Simulation summary

When the band of the wag of CH2 bonded to C and Mo (mixed with the rock of CH3 bonded to C; one mode per cell) at the reacting site after the step O-MoCl4* + AlEt3 → O-MoEtCl3* + AlEt2Cl (earlier: MoCl5 binds at O-H and loses Cl as HCl) on α-cristobalite SiO2(101) with 4.9 single silanols per nm² (1.6 nm² cell) is calculated with r2SCAN+rVV10 (remark: the product may have lower forms), the portion of the band attributable to the stated motion is 55 %.
We ran r2SCAN+rVV10 on the band of the bend of NH bonded to Hf and Si (one mode per cell) at the reacting site after the step N-H* + Hf(NMe2)4 → N-Hf(NMe2)3* + HNMe2 on Si$_3$N$_4$ (amorphous, surface NH$_2$: 4.3 nm⁻², surface NH: 4.3 nm⁻²) (1.2 nm² per periodic cell) (remark: one small patch, and a learned potential made the glass; the product may have lower forms) and found that its portion of the band attributable to the stated motion is 78 %.
When the band of the Hf-O stretch of OH bonded to three Hf (the lower in wavenumber of 2 such; one mode per cell) at the reacting site before the step O-H* + O-HfCl3* → (O)2HfCl2* + HCl (earlier: HfCl4 binds at O-H and loses Cl as HCl; one surface proton had also moved) on hydroxylated monoclinic HfO2(001), with 7.6 bridging OH per nm² (1.1 nm² cell) is calculated with r2SCAN+rVV10 (remark: less sure, as it couples to atoms that were held), the portion of the band attributable to the stated motion is 69 %.